DFT results

hexagonal Ba3Y (No. 187)
functional: HISS
density of states within about 0.2 eV of the Fermi level: 1.564 states/eV per atom

tetragonal CaCoFeP2 (No. 119)
functional: DFT (PBEsol)
density of states within about 0.2 eV of the Fermi level: 0.508 states/eV per atom
shear modulus (Hill average): 97.17 GPa
Young's modulus (Hill average): 229.3 GPa
elastic constant C11: 293.8 GPa
elastic constant C12: 86.73 GPa
elastic constant C13: 69.31 GPa

orthorhombic PbSc (No. 63)
functional: MGGAC
density of states within about 0.2 eV of the Fermi level: 0.556 states/eV per atom
mean Fermi velocity: 4.778 10⁵ m/s

Ti3Mn2Fe (P4/mmm), +3% biaxial strain in the (001) plane, other dimensions held
functional: DFT (PBEsol)
density of states within about 0.2 eV of the Fermi level: 0.817 states/eV per atom
spin polarisation near the Fermi level: -50.02 %
largest spin moment on one atom: 0.925 μB
energy relative to the unstrained cell: 30.07 meV/atom
mean in-plane stress, positive in tension: 11.98 GPa

rhombohedral CuHfPd3Zn (No. 160)
functional: N12
density of states within about 0.2 eV of the Fermi level: 0.513 states/eV per atom

Ga5N2P2As (R3m)
functional: TM
density of states within about 0.2 eV of the Fermi level: 0.055 states/eV per atom

Pt6CuSb (Fm-3m)
functional: SG4
density of states within about 0.2 eV of the Fermi level: 0.725 states/eV per atom
shear modulus (Hill average): 67.91 GPa
Young's modulus (Hill average): 186.6 GPa
elastic constant C11: 312.2 GPa
elastic constant C12: 212.7 GPa
elastic constant C44: 83.63 GPa

tetragonal CoFeGe2Sc (No. 119), (001) plane strained biaxially by -2.25%
functional: rMS-RPBEl
density of states within about 0.2 eV of the Fermi level: 0.584 states/eV per atom
energy relative to the unstrained cell: 11.81 meV/atom
mean in-plane stress, positive in tension: -5.544 GPa